Simulation summary

Y₃Te₄ in R3̄m, no. 166, spin-orbit: if heavy by Ziman's formula (on r2SCAN's electron-phonon coupling, with PBEsol's spin-orbit correction) → temperature coefficient of the phonon-limited resistivity at 300 K (r2SCAN, with any spin-orbit correction) 0.343 % per K